First-principles data

(101) surface of α-cristobalite SiO2 with 4.9 Q³ silanols/nm², band of the bend of OH bonded to Si (the highest in wavenumber of 3 such; one mode per cell) at the reacting site before the step Sn-O-H* + HfCl4 → Sn-O-HfCl3* + HCl (earlier: SnCl4 binds at O-H and loses Cl as HCl, then H2O replaces the grafted group's Cl with OH, releasing HCl (three times)), 1.6 nm² cell / r2SCAN+rVV10 (remark: not checked against measurements) / IIR per cell (E ⊥ surface) 23 km/mol